| formula | case | theory | remark | result |
|---|---|---|---|---|
| rearranged a-Si3N4 + F + NH system | one impact of a neutral 50 eV Ar atom, 30° off-normal incidence, trajectory 0.63 Å from N 1.0 Å beneath the top and 1.27 Å from H 0.8 Å beneath the top, 0 K substrate, depths referenced to the uppermost host atom, positive downward, negative above it | r2SCAN molecular dynamics | one trajectory, not a mean; a learned potential made the glass | kinetic energy of the projectile (at 24.2 fs) 29.60 eV; kinetic energy of the projectile (at 28 fs) 21.55 eV; kinetic energy of the projectile (at 51.1 fs) 2.46 eV; kinetic energy of the projectile (at 89.9 fs) 1.71 eV; kinetic energy of the projectile (at 110.1 fs) 2.08 eV; kinetic energy of the projectile (at 146.5 fs) 2.44 eV |
| Br/Si(100)-(2×1) (two Br per dimer, one on each atom) | one impact of a neutral 25 eV Kr atom, incident along the surface normal, aim point 0.1 Å from the topmost Si, trajectory 0.77 Å from Br (2.1 Å above the top) and 0.10 Å from a top Si, T = 0 K, depth measured down from the topmost host atom (negative above) | r2SCAN molecular dynamics | one trajectory, not a mean | kinetic energy of the projectile (at 59.9 fs) 4.25 eV; kinetic energy of the projectile (at 90.3 fs) 0.39 eV; kinetic energy of the projectile (at 215 fs) 0.14 eV; kinetic energy of the projectile (at 340.5 fs) 0.26 eV; kinetic energy of the projectile (at 424.5 fs) 0.28 eV; kinetic energy of the projectile (at 550.5 fs) 0.97 eV |